carbon dioxide in I-42d, no. 122 was studied in r²SCAN+rVV10, where its bulk elastic modulus equals 164 GPa. Experiment gives it a bulk modulus of 136 GPa (V (partially collapsed β-cristobalite), EOS fit to 8-65 GPa data, XRD equation of state).

Na₂Nb₂Si₃O₁₂ in C2/c, no. 15 was studied in r2SCAN meta-GGA, where its bulk elastic modulus equals 116 GPa.